Computed values

## α-aluminum oxide in R3̄c, W_Al, net spin 0 μB at charge -3 and 1 μB at charge -4
DD-r2SCAN results
remark: one charge is never the lowest (negative U); a lower electronic state was found; an unsure charge correction; a lower state was found; such values missed their lab check
E(q = -3, Req of q = -4) − E(q = -3, Req of q = -3): 1.91 eV

## m-hafnia, Fᵢ-Ca_Hf associate, net spin 1 μB at charge -2 and 0 μB at charge -3, in a metastable form at charge -3
HSE06 results
remark: one charge is never the lowest (negative U); such values missed their lab check
E(q = -2, Req of q = -3) − E(q = -2, Req of q = -2): 1.52 eV
Huang–Rhys factor on the q = -2 potential energy surface, starting from the q = -3 structure: 42
effective harmonic phonon energy of the q = -2 potential energy curve in the -2/-3 configuration coordinate diagram: 32 meV
E(q = -3, Req of q = -2) − E(q = -3, Req of q = -3): 1.84 eV
Huang–Rhys factor on the q = -3 potential energy surface, starting from the q = -2 structure: 52
effective harmonic phonon energy of the q = -3 potential energy curve in the -2/-3 configuration coordinate diagram: 32 meV

## β-gallium(III) oxide, Na_Ga, on the Ga site with 6 O neighbours at a mean 2.00 Å, net spin 2 μB at charge +2 and 1 μB at charge +1
HISS results
remark: such values missed their lab check
E(q = +2, Req of q = +1) − E(q = +2, Req of q = +2): 1.24 eV
Huang–Rhys factor on the q = +2 potential energy surface, starting from the q = +1 structure: 31
effective harmonic phonon energy of the q = +2 potential energy curve in the +2/+1 configuration coordinate diagram: 35 meV
E(q = +1, Req of q = +2) − E(q = +1, Req of q = +1): 1.39 eV
Huang–Rhys factor on the q = +1 potential energy surface, starting from the q = +2 structure: 31
effective harmonic phonon energy of the q = +1 potential energy curve in the +2/+1 configuration coordinate diagram: 40 meV

## gallium(III) nitride, Cd_Ga-Ca_Ga associate, net spin 0 μB at charge 0 and 1 μB at charge -1
HISS results
remark: the spin is unsure; may be a broken-symmetry spin state; such values missed their lab check
E(q = 0, Req of q = -1) − E(q = 0, Req of q = 0): 0.68 eV
Huang–Rhys factor on the q = 0 potential energy surface, starting from the q = -1 structure: 18
effective harmonic phonon energy of the q = 0 potential energy curve in the 0/-1 configuration coordinate diagram: 32 meV
E(q = -1, Req of q = 0) − E(q = -1, Req of q = -1): 0.76 eV
Huang–Rhys factor on the q = -1 potential energy surface, starting from the q = 0 structure: 19
effective harmonic phonon energy of the q = -1 potential energy curve in the 0/-1 configuration coordinate diagram: 35 meV